* wurtzite AlN [P63mc], Ru on Al's site, charge -2, 3 unpaired electrons, no free-carrier scattering, 1e20 defects/cm³, averaged over directions: r2SCAN + T-matrix and Boltzmann transport (remark: this method missed its lab check on dopants that give free carriers; the defect's scattering is probably a little low; leaves out scattering by the defect's spin or reorientation) reduction in lattice thermal conductivity at 300 K 69 %, extra thermal resistivity at T = 300 K 6.5 m K/kW
* Co substituting for one N atom in the outermost layer of the TiN(100) surface, Co relaxes off the site: BEEF-vdW on rescaled rev-vdW-DF2 geometries (remark: the same calculation in rev-vdW-DF2 missed its lab check on pure metals; a lower state may have been missed) substitution energy (Co taken from ferromagnetic solid Co, N returned to gaseous NH3 minus 3/2 H2) 2.98 eV
* InGaZnO4 [P2/m], N on O's site next to N on O's site, Ga and Zn ordered in rows, charge -1, spin 1/2, on the O site with 2 Ga and 2 Zn at a mean 2.03 Å and the O site with 2 Ga and 2 Zn at a mean 2.03 Å, about C1 symmetry, nucleus: O with 2 Ga at 1.87 to 2.19 Å and 2 Zn at 1.97 Å, 2.77 Å from the atom with the most spin: DD-PBE0 on HSE06 geometries isotropic hyperfine parameter a for ¹⁷O -13.6 MHz, A_dip(¹⁷O) (A∥ = A_iso + 2A_dip) -5.59 MHz, Voronoi spin population of the atom 0.029 electrons
* the reaction HCOOH* → HCO* + OH* on Ir(111) precovered with 7.8 CO per nm², 1.03 nm² cell: r2SCAN+rVV10//rev-vdW-DF2 (remark: the same calculation in rev-vdW-DF2 missed its lab check on clean surfaces' barriers; the layer rearranges into a higher form than its reference, and a lower one may exist) forward activation barrier from the adsorbed reactant 0.58 eV, reverse reaction barrier with respect to separately adsorbed products 0.21 eV, transition-state destabilization relative to the clean surface, both energies referenced to the gas (positive = less stable) 0.43 eV
* CoAl [Pm-3m], freestanding nanowire (growth direction [111], diameter 1.47 nm), 74 atoms per repeat, as Al37Co37: RPBE on rescaled PBEsol geometries (remark: functionals differ widely on its moments) DOS at EF 0.746 states/(eV atom)
* V_O–N complex near the interface of SiO2 with Si(001), model 3, 0.3 Å into the Si from interface 1: HISS (remark: one site in one model; includes a wider rearrangement of the stack; its depth differs with its charge; not checked against measurements) binding energy referenced to a single N atom in vacuum (p-type limit with EF at the Si VBM, positive for exothermic binding) 6.44 eV, binding energy relative to an isolated N atom with the Fermi level at Si midgap (positive = bound) 5.73 eV
* GaP, P vacancy defect adjacent to a N dopant on a P site (VP–NP), charge 0, spin 1/2, about C1 symmetry, nucleus: Ga with 4 P at 2.36 to 2.37 Å, 3.93 Å from the atom with the most spin: PBEsol on HSE06 geometries (remark: this charge is never the stable one) Voronoi spin population of the atom 0.019 electrons
* In-Ga-Zn oxide (amorphous, 1:3:6 metal atomic ratio), Zn atom (bonded to 4 O; to 5 O without the defect; 2.31 Å from the defect) at an O vacancy (charge 0; the missing O was bonded to 2 Ga and 2 Zn; nearest metals Ga at 1.5 Å, Zn at 1.6 Å, Zn at 2.3 Å, Ga at 2.7 Å and Ga at 3.5 Å): DFT-r2SCAN (remark: such values missed their lab check; a learned potential made the glass) ⁶⁷Zn quadrupolar coupling constant C_Q -20.4 MHz, electric field gradient asymmetry parameter 0.67
* a-Ga-Zn-O (cation ratio Ga:Zn = 1:2), O atom (of a hydroxyl; neighbours Zn at 1.87 Å (which has 4 O), Zn at 1.93 Å (4 O); H at 0.972 Å; 0.97 Å from the defect) at interstitial H (charge +1; as a hydroxyl; nearest metals Zn at 2.4 Å, Zn at 2.5 Å, Ga at 2.6 Å, Zn at 2.7 Å and Ga at 3.4 Å): HSE06 on r2SCAN geometries (remark: such values missed their lab check; a learned potential made the glass; includes a lasting rearrangement of the glass; the sign means little, as η is near 1) ¹⁷O NMR quadrupolar coupling parameter C_Q 6.37 MHz, electric field gradient asymmetry parameter 0.95
* fluorinated rutile SnO2(110), with 9.3 F per nm², reaction Sn* + 4 F* + N2H4(g) → Sn vacancy + SnF4(N2H4)(g) at a top Sn atom (originally bonded to 5 O and 1 F), 1.29 nm² cell: rev-vdW-DF2//r2SCAN+rVV10 (remark: not checked against measurements; sensitive to the slab's thickness) ΔE_overall per atom removed 3.40 eV
* Ta2C [P-3m1], Re dopant on a Ta site (ReTa), rich limits set by the pure elements or spontaneous vacancies, ignoring other compounds: RPBE on r2SCAN geometries (remark: not checked against measurements) solution energy of Re under Ta-rich conditions, relative to bulk Re 1.20 eV, solution energy of Re under C-rich conditions, relative to bulk Re 0.21 eV
* hydroxylated β-Ga2O3(010), with 5.8 terminal OH and 5.8 bridging OH per nm², surface Ga atom (bonded to 4 O, and to 2 O of the adsorbate; 1.9 Å below the adsorbate-free surface's top heavy atom) beside the adsorbed product of the step OH* + CF3COOH → O2CCF3* + H2O, coverage 0.73 per nm²: HSE06 ΔSCF on r2SCAN+rVV10 geometries (remark: its lab check passed, but had no case like this; the product may have lower forms) Ga 2p3/2 relative binding energy (substrate line set to zero) 0.27 eV
* 4H-SiC [P63mc], Pd dopant on a Si site (PdSi), 4H polytype, charge -2, spin 1, on the hexagonal site of Si, about C3v symmetry, nucleus: C with 4 Si at 1.87 to 1.90 Å, 4.77 Å from the atom with the most spin, mean of 6 alike: DFT-HSE06 (remark: the ground state is unsure) isotropic ¹³C hyperfine coupling constant 8.46 MHz, axial component b of the carbon-13 hyperfine tensor (A∥ = a + 2b) 1.44 MHz, Voronoi spin population of the atom 0.026 electrons, s-orbital spin population in the atom's PAW sphere 0.003 electrons, Np↑ − Np↓ in the atom's PAW sphere 0.015 electrons
* wurtzite GaN [P63mc], As on N's site next to Mn on Ga's site, charge +2, spin 1, about C3v symmetry, nucleus: Ga with 3 N at 1.92 Å and 1 As at 2.32 Å, 3.8 Å from the atom with the most spin, mean of 3 alike: DFT-HSE06 ⁶⁹Ga quadrupole coupling constant 25.0 MHz, asymmetry parameter η 0.13, Voronoi spin population of the atom 0.000 electrons, s-orbital spin population in the atom's PAW sphere 0.001 electrons, Np↑ − Np↓ in the atom's PAW sphere 0.002 electrons, integrated d spin density inside the atomic PAW sphere -0.001 electrons
* SiH3N(CH3)2* → N(CH3)2* + SiH3* on Si-terminated CoSi2(111) with 1.8 PF3 nm⁻² preadsorbed, 1.12 nm² cell: harmonic transition-state theory on rev-vdW-DF2 (remark: this method missed its lab check on clean surfaces' barriers; a lower path may have been missed; any barrier to entering the layer is left out; may be too fast, as any rise to the separated fragments isn't counted) log10 of the reactive sticking coefficient at 300 °C, neglecting site blocking by the layer -2.1
* H-terminated Si(001)-(2×1), reaction GeCl4(g) + H* → GeCl3* + HCl(g) (exchange with a surface group; the two bonds swap partners) at a surface Ge atom next to Si, 2.36 nm² cell: r2SCAN+rVV10 length of the new Ge-Ge bond in the product 2.43 Å